At the r²SCAN level, MgCu$_4$Zn$_8$ [I4/mmm] (remark: metallic, and in good metals electrons carry most of the heat) shows a bulk over shear modulus of 2.15, a longitudinal sound speed of 4.86 km/s, a transverse sound speed of 2.61 km/s, a mean sound speed of 2.91 km/s, a Debye temperature of 361 K and a minimum lattice thermal conductivity of 0.97 W/(m K).
According to r²SCAN, LaPt$_2$Al$_4$Si [P4/nmm] (remark: metallic, and in good metals electrons carry most of the heat) has a bulk over shear modulus of 2.01, a longitudinal sound speed of 5.19 km/s, a transverse sound speed of 2.84 km/s, a mean sound speed of 3.17 km/s, a Debye temperature of 356 K and a minimum lattice thermal conductivity of 0.86 W/(m K).
At the r²SCAN level, LaAu2GaAl4 [P4/nmm] (remark: metallic, and in good metals electrons carry most of the heat) shows a bulk over shear modulus of 1.77, a longitudinal sound speed of 4.88 km/s, a transverse sound speed of 2.77 km/s, a mean sound speed of 3.08 km/s, a Debye temperature of 340 K and a minimum lattice thermal conductivity of 0.80 W/(m K).
At the r²SCAN level, β-SbO2 [C2/c] shows a bulk over shear modulus of 1.38, a longitudinal sound speed of 5.54 km/s, a transverse sound speed of 3.36 km/s, a mean sound speed of 3.72 km/s, a Debye temperature of 472 K and a minimum lattice thermal conductivity of 1.2 W/(m K).